SrVOF5 [P1] | r²SCAN+rVV10 | heat of formation: -3.46 eV/atom